First-principles data

gaseous AsOF2, name: difluorooxoarsenic by ωB97X-D3(BJ) => As-O distance 1.653 Å, As-F distance (center to ligand) 1.718 Å, F-As-F angle 96 degrees, F-As-O angle 109 degrees
gaseous AsO⁻, triplet, anion of: arsenic monoxide by ωB97X-D3(BJ) => As-O distance 1.681 Å
gaseous AsOF⁻, doublet, anion of: fluorooxoarsenic by ωB97X-D3(BJ) => As-O distance 1.657 Å, As-F distance 1.851 Å, F-As-O angle 104 degrees
gaseous As(O)H, name: hydridooxoarsenic by ωB97X-D3(BJ) => As-O distance 1.618 Å, As-H distance 1.561 Å, H-As-O angle 101 degrees
gaseous As(O)H2⁻, singlet, anion of: dihydridooxoarsenic by ωB97X-D3(BJ) => As-O distance 1.691 Å, As-H distance (center to ligand) 1.580 Å, H-As-H angle 88 degrees, H-As-O angle 105 degrees
gaseous AsOCl2⁻, singlet, anion of: dichlorooxoarsenic by ωB97X-D3(BJ) => As-O distance 1.624 Å, As-Cl distance (center to ligand) 2.329 Å, Cl-As-Cl angle 95 degrees, Cl-As-O angle 104 degrees
gaseous AsOF2⁻, singlet, anion of: difluorooxoarsenic by ωB97X-D3(BJ) => As-O distance 1.633 Å, As-F distance (center to ligand) 1.818 Å, F-As-F angle 92 degrees, F-As-O angle 104 degrees